Computed values

1. Pt3Al [I4/mcm], Pd substituting for Al, 12.5% Pd: r2SCAN lattice constant a 5.510 Å, lattice constant c 7.792 Å, mean distance from the doped site to its 12 nearest neighbours 2.790 Å, change in volume per atom 0.211 %
2. GaAlBAs3 [Pm, #6], sulfur at the arsenic position (S(As)) (site 6 of 6), 1 in 24: PBEsol lattice constant a 6.670 Å, lattice constant b 3.764 Å, lattice constant c 9.243 Å, change in volume per atom -0.383 %
3. IrGaS [Pmn2_1, #31]: r2SCAN lattice constant a 2.924 Å, lattice constant b 5.437 Å, lattice constant c 6.149 Å
4. cation-ordered rock-salt Li3NbO4, gold at the niobium position (Au(Nb)), 1 in 4: HSE06 lattice constant a 8.397 Å, mean distance from the doped site to its 3 nearest neighbours 1.964 Å, change in volume per atom 0.305 %
5. MnAgIn2Se4 [I-42m, #121]: r2SCAN lattice constant a 6.237 Å, lattice constant c 11.69 Å
6. Si2GeSn [I212121]: PBEsol lattice constant a 5.746 Å, lattice constant b 5.746 Å, lattice constant c 11.59 Å
7. MgSnPAs [I2_12_12_1, #24], calcium at the magnesium position (Ca(Mg)), 1 in 10: r2SCAN lattice constant a 6.001 Å, lattice constant b 6.075 Å, lattice constant c 11.71 Å, mean distance from the doped site to its 4 nearest neighbours 2.794 Å, change in volume per atom 1.506 %
8. Zn12In [C2/m, #12]: r2SCAN lattice constant a 10.28 Å, lattice constant b 8.926 Å, lattice constant c 5.092 Å
9. Ir6Al2B [Fm-3m, #225]: r2SCAN lattice constant a 7.869 Å, density 16.61 g/cm³, mean distance to the nearest neighbour 2.200 Å, shortest distance between two atoms 2.034 Å
10. Ruddlesden-Popper Ba2ZrO4 [I4/mmm], Lu substituting for Ba, 1 in 10: r2SCAN lattice constant a 4.195 Å, lattice constant c 13.26 Å, mean distance from the doped site to its 9 nearest neighbours 2.735 Å, change in volume per atom -1.597 %
11. AgSnSb [F-43m, #216]: r2SCAN lattice constant a 6.809 Å, density 7.329 g/cm³, mean distance to the nearest neighbour 2.948 Å, shortest distance between two atoms 2.948 Å
12. BaNi2Sn2O7 [I4/mmm, #139], fluorine at the oxygen position (F(O)) (6-fold site), 1 in 14: r2SCAN (remark: not the ground state) lattice constant a 4.166 Å, lattice constant c 17.21 Å, mean distance from the doped site to its 2 nearest neighbours 2.191 Å, change in volume per atom 2.078 %
13. rock-salt InP [Fm-3m, #225], antimony at the phosphorus position (Sb(P)), 1 in 16: r2SCAN lattice constant a 5.534 Å, mean distance from the doped site to its 6 nearest neighbours 2.915 Å, change in volume per atom 2.298 %
14. Y6SbP2S3 [P-1, #2]: r2SCAN lattice constant a 4.027 Å, lattice constant b 8.090 Å, lattice constant c 9.003 Å
15. ScHf2Mn9 [C2/m, #12]: r2SCAN (remark: doubtful: the cell may not be fully relaxed) lattice constant a 9.033 Å, lattice constant b 5.215 Å, lattice constant c 8.550 Å
16. Ga2S2Te [I4_1md, #109], iodine at the sulfur position (I(S)), 1 in 16: r2SCAN lattice constant a 7.172 Å, lattice constant c 10.39 Å, mean distance from the doped site to its 3 nearest neighbours 2.812 Å, change in volume per atom 2.479 %